Computed values

r2SCAN predicts that Sr6PtAg2 (space group P21/c) has a plasma frequency of 1.77 eV, a Fermi-surface rms average of vF of 2.74 ×10⁵ m/s, an electrical resistivity times electron MFP of 47.0 ×10⁻¹⁶ Ω m², a minimum unscreened plasma frequency of 1.70 eV, a largest principal value of ωp of 1.84 eV and a resistivity scaling figure of merit ρλ for the best axis of 42.8 ×10⁻¹⁶ Ω m².
r2SCAN gives La3Au2In9 (space group #71) a plasma frequency of 3.45 eV, a Fermi-surface rms average of vF of 5.96 ×10⁵ m/s, an electrical resistivity times electron MFP of 26.5 ×10⁻¹⁶ Ω m², a minimum unscreened plasma frequency of 2.83 eV, a largest principal value of ωp of 3.78 eV and a resistivity scaling figure of merit ρλ for the best axis of 23.3 ×10⁻¹⁶ Ω m².
r2SCAN predicts that CoIr (space group #123) has a plasma frequency of 6.08 eV, a Fermi-surface rms average of vF of 4.27 ×10⁵ m/s, an electrical resistivity times electron MFP of 6.30 ×10⁻¹⁶ Ω m², a minimum unscreened plasma frequency of 4.76 eV, a largest principal value of ωp of 6.64 eV and a resistivity scaling figure of merit ρλ for the best axis of 5.26 ×10⁻¹⁶ Ω m².
r²SCAN+rVV10 gives Ca2La2Sb2N (space group I4/mmm) a plasma frequency of 2.68 eV, a Fermi-surface rms average of vF of 3.94 ×10⁵ m/s, an electrical resistivity times electron MFP of 28.8 ×10⁻¹⁶ Ω m², a minimum unscreened plasma frequency of 1.66 eV, a largest principal value of ωp of 3.07 eV and a resistivity scaling figure of merit ρλ for the best axis of 22.9 ×10⁻¹⁶ Ω m².
r2SCAN gives La2RhIr3Ga4 (space group #115) a plasma frequency of 3.60 eV, a Fermi-surface rms average of vF of 4.81 ×10⁵ m/s, an electrical resistivity times electron MFP of 19.0 ×10⁻¹⁶ Ω m², a minimum unscreened plasma frequency of 2.78 eV, a largest principal value of ωp of 3.95 eV and a resistivity scaling figure of merit ρλ for the best axis of 15.8 ×10⁻¹⁶ Ω m².
r2SCAN predicts that Sc4In3Ge (space group #25) has a plasma frequency of 3.15 eV, a Fermi-surface rms average of vF of 3.26 ×10⁵ m/s, an electrical resistivity times electron MFP of 16.9 ×10⁻¹⁶ Ω m², a minimum unscreened plasma frequency of 2.52 eV, a largest principal value of ωp of 4.05 eV and a resistivity scaling figure of merit ρλ for the best axis of 10.1 ×10⁻¹⁶ Ω m².
r2SCAN gives La8IrAg2 (space group #12) a plasma frequency of 2.30 eV, a Fermi-surface rms average of vF of 2.53 ×10⁵ m/s, an electrical resistivity times electron MFP of 25.6 ×10⁻¹⁶ Ω m², a minimum unscreened plasma frequency of 2.00 eV, a largest principal value of ωp of 2.54 eV and a resistivity scaling figure of merit ρλ for the best axis of 22.0 ×10⁻¹⁶ Ω m².
r2SCAN gives BaAuGa2 (space group #166) a plasma frequency of 4.57 eV, a Fermi-surface rms average of vF of 5.48 ×10⁵ m/s, an electrical resistivity times electron MFP of 14.6 ×10⁻¹⁶ Ω m², a minimum unscreened plasma frequency of 3.04 eV, a largest principal value of ωp of 5.17 eV and a resistivity scaling figure of merit ρλ for the best axis of 12.3 ×10⁻¹⁶ Ω m².
r2SCAN predicts that MoFe6Al5 (space group #71) has a plasma frequency of 2.08 eV, a Fermi-surface rms average of vF of 1.95 ×10⁵ m/s, an electrical resistivity times electron MFP of 24.0 ×10⁻¹⁶ Ω m², a minimum unscreened plasma frequency of 1.87 eV, a largest principal value of ωp of 2.43 eV and a resistivity scaling figure of merit ρλ for the best axis of 17.3 ×10⁻¹⁶ Ω m².
r2SCAN predicts that Ti2Pd9Ag (space group #123) has a plasma frequency of 3.83 eV, a Fermi-surface rms average of vF of 3.99 ×10⁵ m/s, an electrical resistivity times electron MFP of 15.8 ×10⁻¹⁶ Ω m², a minimum unscreened plasma frequency of 2.30 eV, a largest principal value of ωp of 4.39 eV and a resistivity scaling figure of merit ρλ for the best axis of 12.8 ×10⁻¹⁶ Ω m².
r2SCAN gives LuNiGe3 (space group Cmmm) a plasma frequency of 4.28 eV, a Fermi-surface rms average of vF of 7.19 ×10⁵ m/s, an electrical resistivity times electron MFP of 20.7 ×10⁻¹⁶ Ω m², a minimum unscreened plasma frequency of 2.60 eV, a largest principal value of ωp of 5.02 eV and a resistivity scaling figure of merit ρλ for the best axis of 15.3 ×10⁻¹⁶ Ω m².
r2SCAN predicts that CuAg5 (space group #8) has a plasma frequency of 8.30 eV, a Fermi-surface rms average of vF of 12.5 ×10⁵ m/s, an electrical resistivity times electron MFP of 9.33 ×10⁻¹⁶ Ω m², a minimum unscreened plasma frequency of 8.05 eV, a largest principal value of ωp of 8.53 eV and a resistivity scaling figure of merit ρλ for the best axis of 8.95 ×10⁻¹⁶ Ω m².
r2SCAN predicts that GeVS2 (space group #194) has a plasma frequency of 3.90 eV, a Fermi-surface rms average of vF of 6.33 ×10⁵ m/s, an electrical resistivity times electron MFP of 24.0 ×10⁻¹⁶ Ω m², a minimum unscreened plasma frequency of 1.95 eV, a largest principal value of ωp of 4.58 eV and a resistivity scaling figure of merit ρλ for the best axis of 18.4 ×10⁻¹⁶ Ω m².
r2SCAN predicts that HfFe2Pd9 (space group #123) has a plasma frequency of 3.77 eV, a Fermi-surface rms average of vF of 4.59 ×10⁵ m/s, an electrical resistivity times electron MFP of 19.4 ×10⁻¹⁶ Ω m², a minimum unscreened plasma frequency of 3.07 eV, a largest principal value of ωp of 4.07 eV and a resistivity scaling figure of merit ρλ for the best axis of 17.0 ×10⁻¹⁶ Ω m².
r2SCAN gives CaBi2RhO6 (space group #14) a plasma frequency of 0.95 eV, a Fermi-surface rms average of vF of 1.45 ×10⁵ m/s, an electrical resistivity times electron MFP of 85.3 ×10⁻¹⁶ Ω m², a minimum unscreened plasma frequency of 0.67 eV, a largest principal value of ωp of 1.11 eV and a resistivity scaling figure of merit ρλ for the best axis of 64.6 ×10⁻¹⁶ Ω m².
r2SCAN predicts that YPd5Au2 (space group #55) has a plasma frequency of 3.76 eV, a Fermi-surface rms average of vF of 5.62 ×10⁵ m/s, an electrical resistivity times electron MFP of 21.1 ×10⁻¹⁶ Ω m², a minimum unscreened plasma frequency of 2.93 eV, a largest principal value of ωp of 4.29 eV and a resistivity scaling figure of merit ρλ for the best axis of 17.3 ×10⁻¹⁶ Ω m².